First-principles data

Q: What does GW (G0W0@PBE) give for NaCl-type calcium selenide (shear strain of +2.25% between the [001] and [110] directions)?
A: The calculated smallest direct gap is 4.568 eV.
Experimentally, unstrained CaSe (NaCl structure, Fm-3m) has a smallest direct gap of 4.9 eV (2 K, at X).

Task: estimate the LDA result for Br4 Ca1 Cd1 [No. 10] (uniaxial strain ε = +3% along [001]).
Answer: calculated smallest direct gap 2.651 eV